Calculated properties

We ran r2SCAN+rVV10 on Sc₄Co₃RuC₈ [No. 121] and found that its density of states N(E) averaged over approximately EF ± 0.4 eV is 0.350 states/eV per atom and its mixing enthalpy with respect to P4/nmm ScRuC₂ and P4/nmm ScCoC₂ is 5.167 meV/atom.
We ran PBEsol+D3 on Bi₃Sb₂Se [No. 12] and found that its density of states N(E) averaged over approximately EF ± 0.4 eV is 0.496 states/eV per atom.